Computed values

Within HSEsol, an atomically thin sheet of Ga6SeS5 is found to have a calculated widest DOS gap near the Fermi level EF of 3.501 eV and a calculated ε(lowest unoccupied) − ε(highest occupied) of 3.501 eV.
orthorhombic GeSi3O8 (Cmmm) was studied in GGA-PBE, where its calculated widest DOS gap near the Fermi level EF equals 3.752 eV and its calculated ε(lowest unoccupied) − ε(highest occupied) equals 3.752 eV.